Calculated properties

compound & symmetry & theory & volume [Å³/atom] \\
\hline
BiCu2Ni6SbSn4 & P1, No. 1 & PBEsol & 17 \\